First-principles data

formula & symmetry & functional & result \\
\hline
tetragonal AgCuIn2Te4 & I-4 & PBEsol+D3 & V/N 30 Å³ per atom \\
monoclinic Ga2Te3 & Cm & r2SCAN & largest normal-mode wavenumber at the simulation cell's Brillouin-zone center 228.0 cm^-1 \\
rhombohedral AsCl6Li2Tl & R-3 & HSE06 & calculated lowest direct band-gap energy E_dir 3.873 eV; orientationally averaged effective hole mass (harmonic average) 0.759 m₀ \\
hexagonal Co6GaGe4Zn & P6/mmm & AM05 & net magnetization 0.1 μB per atom \\